| Compound | Space group | System | Functional | Remark | Result |
|---|---|---|---|---|---|
| reaction ZrCpCl3* + Si* → ZrCpCl2* + SiCl* on Si-terminated ZrSi2(021) (axes c < a < b) | - | - | RPBE//rev-vdW-DF2 | this method puts whole depositions too far uphill | energy of reaction with all species adsorbed separately -0.66 eV |
| wurtzite zinc oxide | - | defect pair of an O vacancy and substitutional Ga on the Zn site (V_O–Ga_Zn), overall spin moment 0 μB when the defect charge is +3, 1 μB when it is +2, metastable arrangement when it is +3 | DD-r²SCAN | one charge is never the lowest (negative U); the pair isn't bound at some charges | ε(+2/+3) − E_v 1.59 eV; E_c − ε(+2/+3) 1.76 eV |
| gaseous Fe(OAc)3 | - | name: tris(acetato)iron | ωB97X-D3(BJ) | - | Hirshfeld atomic charge of Fe 0.62 e; Hirshfeld charge on each acetato ligand -0.21 e; Hirshfeld N_α − N_β for the Fe atom 4.22; Hirshfeld spin population on each acetato ligand 0.26 |
| alpha-aluminum oxide | - | defect pair of substitutional N on the O site and substitutional F on the O site (N_O–F_O), charge -1, spin 1/2, about C1 symmetry, nucleus: O with 4 Al at 1.84 to 2.09 Å, 2.09 Å from the atom with the most spin | hybrid DFT (HSE06) | this charge is never the stable one | principal component of A(¹⁷O) with the smallest absolute value -58.2 MHz; ¹⁷O A-tensor eigenvalue of intermediate magnitude -58.3 MHz; ¹⁷O principal hyperfine coupling constant (largest in magnitude) -70.1 MHz; core-polarisation term of the isotropic ¹⁷O HFCC 1.94 MHz |
| acid dissociation [Sn(H2PO4)(OH)3(H2O)2] ⇌ [Sn(HPO4)(OH)3(H2O)2]⁻ + H⁺ in water | - | ligand, in any protonation state: phosphate | PBE0-D3(BJ)/SMD//B3LYP-D4 with 12 explicit outer waters | the same calculation in ωB97M-V/SMD missed its lab check; the method's mean absolute error on like measurements is 2.2 log units | acid dissociation constant (pKa) at 25 °C 1.6 |
| alpha-quartz silica | - | defect pair of Cu at an interstitial site and substitutional Hf on the Si site (Cu_i–Hf_Si), lowest-energy configuration for each charge state | DFT (r2SCAN) | the supercell may bias an open shell's anisotropy; not checked against measurements | lowest principal value of the defect elastic dipole, q = +2, Fermi energy at the valence-band maximum (expansion positive) -4.1 eV; intermediate principal value of the elastic dipole tensor (positive = expansive) for charge state +2, Fermi level at the VBM 2.7 eV; largest elastic dipole eigenvalue at charge +2, Fermi energy at the valence-band maximum (positive if the lattice expands) 12.2 eV |
| W–Cl bond scission in WCl* to give W* and Cl* on Si-terminated tetragonal WSi2(112) in the presence of 14.5 preadsorbed O per nm² | - | 1.24 nm² surface supercell | r²SCAN+rVV10//rev-vdW-DF2 | this method puts whole depositions too far uphill; the surface itself rearranges; the layer rearranges into a higher form than its reference, and a lower one may exist; an adsorbed state may be short-lived; the layer has a lower arrangement that the search missed; may include a further rebuilding of the surface | energy of reaction with all species adsorbed separately -0.84 eV |
| clean Si(001)-2×1 | - | reaction H2O(g) → OH* + H* (dissociative adsorption) at facing atoms of two dimer rows (bare Si and bare Si), 2.36 nm² cell | transition-state theory on rev-vdW-DF2//r²SCAN+rVV10 | r2SCAN+rVV10 missed its lab check on barriers; a state with two lone dangling bonds may have a lower, spin-polarized form | log10 k for the surface reaction of the adsorbed reactant (k in s⁻¹, 800 °C) 10.4; log10 k for the surface reaction of the adsorbed reactant (k in s⁻¹, 1000 °C) 10.8 |
| non-crystalline Ga2O3 | - | Ga atom (neighbours O at 1.81, 1.87 and 1.90 Å; H at 1.59 Å; nearest metal Ga at 3.12 Å; 1.59 Å from the defect) at an O vacancy holding one H (charge +1; as H on metal; the missing O was bonded to 3 Ga; nearest metals Ga at 2.0 Å, Ga at 2.0 Å, Ga at 2.2 Å, Ga at 3.1 Å and Ga at 3.3 Å) | LAK ΔSCF on r²SCAN geometries | not checked against measurements; a learned potential made the glass; without the cell's charged background, about 0.2 eV higher per unit of positive charge | core-electron binding energy shift ΔCEBE of Ga 2p from the Ga mean in the defect-free film 0.02 eV |
| wurtzite aluminum nitride | P63mc | defect pair of substitutional Be on the Al site and substitutional Be on the Al site (Be_Al–Be_Al), charge -1, spin 1/2, about Cs symmetry, nucleus: N with 1 Be at 1.84 Å and 3 Al at 1.86 Å, 2.75 Å from the atom with the most spin | hybrid DFT (HSE06) | - | p contribution to the site's PAW-sphere spin magnetisation 0.048 electrons |
| GaN(0001) with NH2 on three of every four top Ga atoms and NH3 on the fourth, with adsorbed ClF3 | - | undissociated, 0.95 molecules/nm² | RPBE-D3//r²SCAN+rVV10 | not checked against measurements; the slab has an unscreened polarization field; at best metastable, as a reacted form is lower in r2SCAN+rVV10 | adsorption energy E_ads (negative = exothermic) -0.94 eV |
| monoclinic HfO2 | P21/c | Al on Hf's site next to W on Hf's site, in its lowest form at each charge | DD-r²SCAN | the supercell may bias an open shell's anisotropy; not checked against measurements | formation energy sensitivity to equibiaxial tensile strain in the (001) plane for the defect with charge 0, ∂E_form/∂ε 304 meV/%; strain derivative of the defect formation energy under uniaxial tension along [100], charge state 0 51 meV/% |